At the rev-vdW-DF2 level, orthorhombic AlB3N2Sb2 [No. 25] shows a density of 4.568 g/cm³, a mean distance to the nearest neighbour of 1.698 Å, a lattice constant a of 3.412 Å, a lattice constant b of 6.006 Å, a lattice constant c of 5.870 Å and a mean distance from the Sb site to its first shell of neighbours of 2.212 Å.